Task: estimate the PBE0-1/3 result for InGa3As2P2 (Pmm2).
Answer: calculated smallest direct gap 2.585 eV